Q: What does rev-vdW-DF2 give for Br in place of one Al atom 2.1 Å below the Al/Ru-terminated RuAl(110) surface?
A: The perpendicular height of bromine measured from the outermost atoms of the clean surface is -2.05 angstrom, the off-site displacement of Br is 0.07 angstrom, the shortest d(Br–Ru) is 2.51 angstrom, the partial charge on Br from Bader analysis is -0.21 e and the largest atomic displacement in the host lattice is 0.15 angstrom.

Q: What does rev-vdW-DF2 give for substitutional Br at the Al site 4.2 Å below the Al/Ni-terminated NiAl(110) surface?
A: The perpendicular height of bromine measured from the outermost atoms of the clean surface is -4.06 angstrom, the off-site displacement of Br is 0.11 angstrom, the shortest d(Br–Ni) is 2.57 angstrom, the shortest d(Br–Al) is 2.91 angstrom, the partial charge on Br from Bader analysis is -0.47 e and the largest atomic displacement in the host lattice is 0.18 angstrom.

Q: What does rev-vdW-DF2 give for a substitutional Br impurity at a lattice site 2.5 Å beneath the (111) surface of Mo?
A: The perpendicular height of bromine measured from the outermost atoms of the clean surface is -2.51 angstrom, the off-site displacement of Br is 0.06 angstrom, the shortest d(Br–Mo) is 2.45 angstrom, the partial charge on Br from Bader analysis is -0.59 e and the largest atomic displacement in the host lattice is 0.09 angstrom.

Q: What does rev-vdW-DF2 give for Br in place of one Ir atom 1.8 Å below the Ir(100) surface (Br relaxes off the site) (remark: the real surface reconstructs, unlike this one; metastable, as the impurity lies over 1 eV lower away from the site)?
A: The perpendicular height of bromine measured from the outermost atoms of the clean surface is -0.68 angstrom, the off-site displacement of Br is 1.14 angstrom, the shortest d(Br–Ir) is 2.39 angstrom, the partial charge on Br from Bader analysis is 0.03 e and the largest atomic displacement in the host lattice is 0.35 angstrom.

Q: What does rev-vdW-DF2 give for one Br atom filling a single Ir vacancy 0.6 Å beneath the Si-terminated (011) facet of IrSi (b < a < c setting, Br relaxes off-site) (remark: metastable, as the impurity lies lower away from the site)?
A: The perpendicular height of bromine measured from the outermost atoms of the clean surface is 1.27 angstrom, the off-site displacement of Br is 2.21 angstrom, the shortest d(Br–Si) is 2.63 angstrom, the shortest d(Br–Ir) is 2.66 angstrom, the partial charge on Br from Bader analysis is -0.39 e and the largest atomic displacement in the host lattice is 0.32 angstrom.

Task: estimate the rev-vdW-DF2 result for a substitutional Br impurity at a lattice site 4.0 Å beneath the (110) surface of Rh.
Answer: perpendicular height of bromine measured from the outermost atoms of the clean surface -4.14 angstrom, off-site displacement of Br 0.19 angstrom, shortest d(Br–Rh) 2.54 angstrom, partial charge on Br from Bader analysis -0.07 e and largest atomic displacement in the host lattice 0.18 angstrom

Task: estimate the rev-vdW-DF2 result for Br in place of one Ti atom 4.5 Å below the Ti(0001) surface (remark: magnetic, but relaxed without spin).
Answer: perpendicular height of bromine measured from the outermost atoms of the clean surface -4.44 angstrom, off-site displacement of Br 0.09 angstrom, shortest d(Br–Ti) 2.90 angstrom, partial charge on Br from Bader analysis -1.05 e and largest atomic displacement in the host lattice 0.11 angstrom

Q: What does rev-vdW-DF2 give for a substitutional Br impurity at a lattice site 2.3 Å beneath the (111) surface of Pd?
A: The perpendicular height of bromine measured from the outermost atoms of the clean surface is -2.04 angstrom, the off-site displacement of Br is 0.22 angstrom, the shortest d(Br–Pd) is 2.69 angstrom, the partial charge on Br from Bader analysis is -0.04 e and the largest atomic displacement in the host lattice is 0.11 angstrom.

Q: What does rev-vdW-DF2 give for a single Br_Al defect in the first atomic layer of Al3Sc(111) (Al/Sc termination) (relaxed Br position: off-site) (remark: metastable, as the impurity lies lower away from the site)?
A: The perpendicular height of bromine measured from the outermost atoms of the clean surface is 1.03 angstrom, the off-site displacement of Br is 1.04 angstrom, the shortest d(Br–Sc) is 2.98 angstrom, the shortest d(Br–Al) is 3.24 angstrom, the partial charge on Br from Bader analysis is -0.74 e and the largest atomic displacement in the host lattice is 0.23 angstrom.

Q: What does rev-vdW-DF2 give for Br in place of one N atom 2.1 Å below the TiN(100) surface (remark: run without spin, though it may be magnetic)?
A: The perpendicular height of bromine measured from the outermost atoms of the clean surface is -1.88 angstrom, the off-site displacement of Br is 0.26 angstrom, the shortest d(Br–Ti) is 2.37 angstrom, the partial charge on Br from Bader analysis is -0.72 e and the largest atomic displacement in the host lattice is 0.70 angstrom.

Task: estimate the rev-vdW-DF2 result for Br in place of one Al atom 2.4 Å below the Al(111) surface (Br relaxes off the site) (remark: a whole plane shifted sideways, so it may depend on the slab's size).
Answer: perpendicular height of bromine measured from the outermost atoms of the clean surface -1.54 angstrom, off-site displacement of Br 1.02 angstrom, shortest d(Br–Al) 2.59 angstrom, partial charge on Br from Bader analysis -0.99 e and largest atomic displacement in the host lattice 1.03 angstrom

Q: What does rev-vdW-DF2 give for bromine substituting for a single rhodium atom 0.5 Å beneath the silicon-terminated (011) surface of RhSi in the MnP structure (b < a < c setting, Br relaxes off-site) (remark: metastable, as the impurity lies lower away from the site)?
A: The perpendicular height of bromine measured from the outermost atoms of the clean surface is 1.34 angstrom, the off-site displacement of Br is 2.20 angstrom, the shortest d(Br–Si) is 2.59 angstrom, the shortest d(Br–Rh) is 2.69 angstrom, the partial charge on Br from Bader analysis is -0.45 e and the largest atomic displacement in the host lattice is 0.35 angstrom.

Q: What does rev-vdW-DF2 give for Br in place of one Ni atom 5.0 Å below the Ni/Si-terminated NiSi(010) surface (axes b < a < c) (remark: metastable, as a structure with a displaced host atom lies lower)?
A: The perpendicular height of bromine measured from the outermost atoms of the clean surface is -4.82 angstrom, the off-site displacement of Br is 0.66 angstrom, the shortest d(Br–Ni) is 2.30 angstrom, the shortest d(Br–Si) is 2.50 angstrom, the partial charge on Br from Bader analysis is -0.57 e and the largest atomic displacement in the host lattice is 0.99 angstrom.

Task: estimate the rev-vdW-DF2 result for bromine incorporated at one Si lattice site 2.5 Å beneath the Si-terminated (112) surface of WSi2 (tetragonal) (remark: metastable, as a structure with a displaced host atom lies lower).
Answer: perpendicular height of bromine measured from the outermost atoms of the clean surface -2.44 angstrom, off-site displacement of Br 0.08 angstrom, shortest d(Br–W) 2.59 angstrom, shortest d(Br–Si) 2.72 angstrom, partial charge on Br from Bader analysis -0.52 e and largest atomic displacement in the host lattice 0.49 angstrom

Task: estimate the rev-vdW-DF2 result for Br_Ti in C49-TiSi2(021) (Si termination, site depth 4.5 Å) (axes a < c < b, Br relaxes off the site) (remark: the real surface would probably be partly covered by its own adatoms; metastable, as a structure with a displaced host atom lies over 1 eV lower).
Answer: perpendicular height of bromine measured from the outermost atoms of the clean surface -3.28 angstrom, off-site displacement of Br 1.38 angstrom, shortest d(Br–Si) 2.46 angstrom, shortest d(Br–Ti) 2.59 angstrom, partial charge on Br from Bader analysis -0.65 e and largest atomic displacement in the host lattice 1.18 angstrom

Task: estimate the rev-vdW-DF2 result for a substitutional Br atom in the top layer of Ta(110) (relaxed Br position: off-site).
Answer: perpendicular height of bromine measured from the outermost atoms of the clean surface 1.65 angstrom, off-site displacement of Br 2.12 angstrom, shortest d(Br–Ta) 2.67 angstrom, partial charge on Br from Bader analysis -0.64 e and largest atomic displacement in the host lattice 0.19 angstrom